Q: What does r2SCAN give for ZnInAlS4 [I-4]?
A: The wavenumber of the most intense Raman band is 212 cm^-1, the area % of the strongest Raman peak is 44, the scattering efficiency of the strongest Raman line is 880 ×10⁻⁹ per cm per sr, the summed Raman efficiency ΣS_i (all peaks) is 2000 ×10⁻⁹ per cm per sr and the Tr(ε∞)/3 is 5.12.

Task: estimate the r2SCAN result for zinc-blende BeO.
Answer: wavenumber of the most intense Raman band 727 cm^-1, area % of the strongest Raman peak 100, scattering efficiency of the strongest Raman line 8.9 ×10⁻⁹ per cm per sr, summed Raman efficiency ΣS_i (all peaks) 8.9 ×10⁻⁹ per cm per sr and Tr(ε∞)/3 2.96
When BeO (alpha, P63mc) is measured, the electronic permittivity is 3 (300 K, approximate).

Q: What does r2SCAN+rVV10 and r2SCAN give for NaLaSe2 [R-3m]?
A: The wavenumber of the most intense Raman band is 122 cm^-1, the area % of the strongest Raman peak is 55, the scattering efficiency of the strongest Raman line is 470 ×10⁻⁹ per cm per sr, the summed Raman efficiency ΣS_i (all peaks) is 850 ×10⁻⁹ per cm per sr and the Tr(ε∞)/3 is 5.37.

Task: estimate the r2SCAN+rVV10 and r2SCAN result for BaCaMgBi2 [Cmc21].
Answer: wavenumber of the most intense Raman band 129 cm^-1, area % of the strongest Raman peak 21, scattering efficiency of the strongest Raman line 2500 ×10⁻⁹ per cm per sr, summed Raman efficiency ΣS_i (all peaks) 12000 ×10⁻⁹ per cm per sr and Tr(ε∞)/3 10.74